{"compound": "reaction Ru(tmm)(CO)2* → Ru(tmm)(CO)* + CO* on Ru(0001)", "system": "tmm: trimethylenemethane", "method": "harmonic transition-state theory on rev-vdW-DF2", "remark": "this method missed its lab check on barriers; the barrier may be too low, as DFT didn't follow the whole path", "200 °C forward rate constant, log10(k/s⁻¹)": 9.2, "300 °C forward rate constant, log10(k/s⁻¹)": 9.9, "400 °C forward rate constant, log10(k/s⁻¹)": 10.4, "log₁₀(k_−1/s⁻¹), reverse step, per site with θ = 1 for each reacting adsorbate, T = 300 °C": 5.4}
{"compound": "reaction MoCp(CO)2(NO)* → Mo(cyclo[CCHCHCHCH])(CO)2(NO)* + H* on Mo(111)", "method": "harmonic transition-state theory on optB88-vdW//rev-vdW-DF2", "remark": "the same calculation in rev-vdW-DF2 missed its lab check on barriers; the barrier may be too low, as DFT didn't follow the whole path; it probably has a faster way to split", "200 °C forward rate constant, log10(k/s⁻¹)": 4.6, "300 °C forward rate constant, log10(k/s⁻¹)": 6.3, "400 °C forward rate constant, log10(k/s⁻¹)": 7.4, "log₁₀(k_−1/s⁻¹), reverse step, per site with θ = 1 for each reacting adsorbate, T = 300 °C": 9.4, "base-10 logarithm of the reactive sticking coefficient at 300 °C": 0.0}